First-principles data

GGA-PBE run on Hf2ZrSi3N8 [P1] (remark: doubtful: it includes the strain energy of another functional's geometry) finished: energy relative to the composition-weighted average of Hf3Si3N8 and Zr3Si3N8 in their R3 forms = 0.338 meV per atom